Simulation summary

hexagonal molybdenum nickel germanide Mo₂Ni₃Ge [#194] by r2SCAN meta-GGA -> net magnetic moment μ 0.00 Bohr magnetons per atom
Hg3PaS2Cl6 [C2/m] by r2SCAN+rVV10 -> first-neighbor distance r(Hg–S) 2.43 Å, first-neighbor distance r(Pa–Cl) 2.62 Å
rhombohedral thallium yttrium bismuth sulfide Tl₄Y₃BiS₈ [#166] by r2SCAN+rVV10 -> energy spacing of the two uppermost valence bands 0.82 eV
Zr4ON3F5 [P21/c] by r2SCAN meta-GGA -> m*_h,b 0.51 m0, hole effective mass along [100] 4.9 m0, c-axis hole mass m_h,c 31 m0
orthorhombic calcium tin selenide CaSn₂Se₄ [#63] by r2SCAN+rVV10 -> average Bader volume per Ca atom 14.8 Å^3, average Bader volume per Sn atom 19.3 Å^3, average Bader volume per Se atom 32.0 Å^3
monoclinic iron vanadium oxide Fe₂V₂O₇ [#12] by r2SCAN+U -> modulus of elasticity in shear 33.9 GPa, tensile modulus 92.7 GPa, transverse contraction ratio 0.37, ρ 3.99 g/cc, incompressibility K 116 GPa, Ranganathan–Ostoja-Starzewski anisotropy index 0.53
triclinic barium copper chromium oxide BaCuCr₂O₈ [#2] by r2SCAN+U -> onset of opposite-spin states below the top of the valence band 0.13 eV, energy of the other spin channel's band edge above the conduction band minimum 0.76 eV
monoclinic calcium magnesium silicide Ca₂Mg₃Si₄ [#12] by r2SCAN meta-GGA -> ε_2^inter(3 eV) 17, ε_2^inter(5 eV) 7.0
trigonal Sr-Mg-Zn compound Sr₂MgZn₆ [#164] by r2SCAN meta-GGA -> V_zz(Sr) -0.89 ×10²¹ V/m², η of the EFG at Sr 0.00, size of the Sr NMR quadrupolar coupling C_Q 6.54 MHz, highest Sr NQR frequency 1.09 MHz, V_zz(Mg) 0.20 ×10²¹ V/m², η of the EFG at Mg 0.00
tetragonal ScMg₂ZrAg₂Au₂ [#115] by r2SCAN meta-GGA -> volume 18.7 Å3/atom
tetragonal K-Mg-Bi compound KMg₄Bi₃ [#123] by r2SCAN shifted to the HSE06 gap with spin–orbit coupling -> n(E ⊥ c) at 589 nm 3.93, refractive index n in the crystallographic c direction at λ = 589 nm 4.02
triclinic C₁₆H₁₈OS [#2] by r2SCAN+rVV10 shifted to the HSE06 gap -> direct absorption edge (α = 1 μm⁻¹) 4.87 eV, calculated offset of the absorption onset above the band gap 0.05 eV, direct absorption edge (α = 10 μm⁻¹) 5.35 eV, direct optical absorption coefficient α at λ = 589 nm 0.00 per μm, ideal solar cell efficiency for a 0.5 μm thick absorber with direct absorption only 0.0 %